Calculated properties

[DFT-r2SCAN] rhombohedral Ti2CSb (space group R-3m, rhombohedral), neutral Ti vacancy (V_{Ti}), simulation box of 28 atoms: D(E) averaged from about 0.4 eV below to about 0.4 eV above E_F = 0.662 states/eV per atom
[PET-MAD-S 1.6 (machine-learned potential)] orthorhombic ordered AgCl0.5Br0.5 (space group Fmm2, orthorhombic), (010)-oriented surface, 11.8-Å-thick slab: surface energy σ = 0.08 J/m2
[DFT-r2SCAN] ScAu8Ga2 (space group C2/m), (001) surface, 13.0 Å film: work function = 4.38 eV
[vdW-DF2] Sc7Rh2Se2, (010) thin film, about 14 Å thick, orientation given in the ordered crystal's axes, with iridium in place of the outermost rhodium: D(E) averaged from about 0.2 eV below to about 0.2 eV above E_F = 0.994 states/eV per atom
[DFT-HSE06] tetragonal BWO (space group P4_2/mnm, tetragonal), neutral Bi vacancy (V_{Bi}), simulation box of 36 atoms: calculated largest gap near E_F = 0.832 eV, calculated energy gap between occupied and unoccupied states = 0.000 eV
[DFT (LDA)] MgPb3S4 (space group R-3m), (11-20) surface, 8.1 Å film: electron affinity χ = 3.47 eV
[DFT-PBEsol] orthorhombic Y5PtSe4 (space group Fmmm, orthorhombic), Te atom occupying a Se lattice site (Te_{Se}) (site 1 of 2), on 1 of 12 sublattice sites: energy of substitution = 1.29 eV
[DFT-HSE06] orthorhombic Pt4In (space group Imma, orthorhombic), (001)-oriented surface, 20.8-Å-thick slab: D(E) averaged from about 0.2 eV below to about 0.2 eV above E_F = 0.495 states/eV per atom
[optPBE-vdW] TlCrOsO6 (space group P312), neutral Cr interstitial, 27-atom cell: calculated energy gap between occupied and unoccupied states = 0.000 eV
[DFT-PBEsol] orthorhombic In7As5Sb2 (space group Immm, orthorhombic), neutral As vacancy (V_{As}) (site 1 of 3), simulation box of 28 atoms: D(E) averaged from about 0.4 eV below to about 0.4 eV above E_F = 0.443 states/eV per atom
[DFT-r2SCAN] trigonal AlBN2 (space group P3m1, trigonal), Ge atom occupying a B lattice site (Ge_{B}), on 1 of 9 sublattice sites: unit cell dimension a = 2.907 Å, cell length c = 4.672 Å, average nearest-neighbor distance at the doped site = 1.843 Å, volume change per atom = 4.024 %
[DFT-PBEsol] orthorhombic CoAsO4 (space group Imma, orthorhombic): V/N = 10.5 Å^3/atom
[DFT-r2SCAN] Ca5PdAu4 (space group P4/mmm), (110) surface, 10.0 Å film: mean nearest-neighbour (NN) spacing = 2.972 Å, film thickness t from the outermost nuclear positions = 7.878 Å, smallest interatomic separation = 2.866 Å
[MVS] trigonal MgAu2ZnAl (space group P3m1, trigonal): D(E) averaged from about 0.2 eV below to about 0.2 eV above E_F = 0.248 states/eV per atom
[DFT-PBEsol] PdNiIn4 (space group Fmmm), neutral Pd vacancy, 24-atom cell: D(E) averaged from about 0.4 eV below to about 0.4 eV above E_F = 0.450 states/eV per atom
[DFT-r2SCAN] In8SeS3 (space group Cm): V/N = 25.3 Å^3/atom
[MS-B86bl] orthorhombic Ca3Pd2Au (space group Cmmm, orthorhombic), (010)-oriented surface, 22.2-Å-thick slab: work function = 2.62 eV
[SevenNet-l3i5 (machine-learned potential)] rhombohedral Co4NiCu (space group R3, rhombohedral), neutral Ni-on-Co antisite (Ni_{Co}) (next to 8 Co, 2 Cu and 2 Ni), pure-element reservoirs, 24-atom supercell: E_form = -0.10 eV
[DFT-PBEsol] ScMn2Ga4 (space group I4/mmm), (101) surface, 7.9 Å film: net magnetic moment μ = 0.66 μB per atom
[MACE-MPA-0 (machine-learned potential)] triclinic ordered Hf0.5Zr0.5Ta2AlC4 (space group P1, triclinic): V/N = 11.4 Å^3/atom
[WC] Heusler HfNi2Al, (110)-oriented surface, 4.3-Å-thick slab: calculated E_g = 0.00 eV [lab value: bulk HfNi2Al (Heusler, Fm-3m): band gap = 0 eV (a metal, no gap)]
[DFT-r2SCAN] orthorhombic ordered Sr0.25Ca0.75PdP (space group Pmm2, orthorhombic): mean separation ⟨d⟩ between strontium and its 10 closest neighbors = 3.184 Å
[mBEEF] monoclinic Sc2Au2Zn3 (space group C2/m, monoclinic), (100)-oriented surface, 4.4-Å-thick slab (remark: doubtful: it includes the strain energy of another functional's geometry): surface energy σ = 1.32 J/m2
[EAM (force field)] orthorhombic TiMo (space group Pmmn, orthorhombic), (010)-oriented surface, 11.0-Å-thick slab: surface energy σ = 1.95 J/m2
[DFT-PBEsol] CeCoSb2 (space group P4/nmm): V/N = 21.8 Å^3/atom
[PET-OMAD-S (machine-learned potential)] monoclinic TiV5 (space group C2/m, monoclinic), Hf atom occupying a Ti lattice site (Hf_{Ti}), on 1 of 4 sublattice sites: energy of substitution = 0.45 eV
[DFT-r2SCAN] orthorhombic ordered Ba0.5Ca0.5Au5 (space group Pmmm, orthorhombic), neutral Ca-on-Au antisite (Ca_{Au}) (site 4 of 5), simulation box of 24 atoms: mean radial displacement of the defect's first coordination shell (positive outward) = 0.018 Å, maximum host-atom displacement = 0.317 Å
[DFT-r2SCAN] rhombohedral TaBi6O12 (space group R-3, rhombohedral): unit cell dimension a = 10.33 Å, cell length c = 9.457 Å
[HSEsol] tetragonal TiAlN (space group I-4m2, tetragonal), neutral Ti vacancy (V_{Ti}), simulation box of 30 atoms (remark: doubtful: the average over energy may be far from the value at the Fermi level itself, and can even change the other way): D(E) averaged from about 0.4 eV below to about 0.4 eV above E_F = 0.346 states/eV per atom
[optPBE-vdW] In3Ga2Te3Se2 (space group I4/mmm) (remark: doubtful: it includes the strain energy of another functional's geometry): ΔE_f = -0.29 eV atom⁻¹
[DFT-r2SCAN] tetragonal BaMg8Al4 (space group I4/mmm, tetragonal), Au atom occupying a Mg lattice site (Au_{Mg}) (10-fold site), on 1 of 32 sublattice sites (remark: doubtful): energy of substitution = -1.19 eV
[DFT-PBEsol] rhombohedral Li4SrAs2 (space group R-3m, rhombohedral), Si atom occupying an As lattice site (Si_{As}), on 1 of 14 sublattice sites (remark: doubtful): net spin magnetic moment per cell = 0.136 Bohr magnetons, largest single-site spin moment (m_max) = 0.027 Bohr magnetons